Crystal & Theory & Remark & Reaction enthalpy at 298 K [kJ/mol] \\
\hline
gas-phase reaction CH2C(OH)CHCO → CH2C(O)CHCO + H & optB88-vdW//PBE0-D3(BJ) & not checked against measurements & 325.7 \\